Simulation summary

## standard-density a-SiO2 network prepared by the bond-switch technique, reaction Si-O + H2 → Si-H + H-O of one molecule with one Si-O bond, lowest of all such bonds tested
r2SCAN on r2SCAN+rVV10 geometries results
remark: the same calculation in r2SCAN+rVV10 missed its lab check on reaction energies; the glass is a bond-switching model
ΔE_rxn (vs. free molecule + empty glass, negative = favourable): 0.31 eV

## 4H-carborundum, Sc_{Si}–V_{C}, 4H host, C-sublattice h site and Si-sublattice k site, -2 charge state, spin-1/2, near-Cs symmetry
PBEsol on HSE06 geometries results
total spin-up minus spin-down population of the C atoms: 0.28 electrons
total spin-up minus spin-down population of the Sc atoms: 0.20 electrons
total spin-up minus spin-down population of the Si atoms: 0.53 electrons

## anatase-type TiO2 with Ti-site co-doping by 1 In and 1 P per 16 formula units, lowest-energy configuration found, zero stress, space group Pm
r2SCAN+rVV10 results
remark: not checked against measurements
smallest unit-cell parameter: 3.716 Å
middle lattice parameter: 3.835 Å
length of the longest unit-cell vector: 9.721 Å
cell volume divided by the number of formula units: 34.64 Å³
maximum deviation of the atoms from their ideal crystallographic positions: 0.62 Å

## an O vacancy with added H near the interface of amorphous La2O3 on amorphous SiO2, 2.4 Å into the amorphous La2O3 from interface 1
hybrid DFT (HSE06) results
remark: one site in one model; includes a wider rearrangement of the stack; not checked against measurements
dissociation energy for release of a free H atom, defect charge q = -1 in both initial and final states: 3.29 eV